DFT results

Formula; Symmetry; System; Functional; Result
BaCaAu2Si2; Pmm2, #25; -; GGA-PBEsol; longest distance from Ca to its first shell of neighbours 3.384 Å
CaMgSi; Pnma, #62; (001) in-plane biaxial strain of -2.25%; GGA-PBEsol; "longest distance from Ca to its first shell of neighbours 3.390 Å; strain normal to the (001) plane 1.504 %"